Simulation summary

## Ag₂SiAs₂ [I4̄2d]
r2SCAN+rVV10 results
G: 27 GPa
Young's modulus: 72 GPa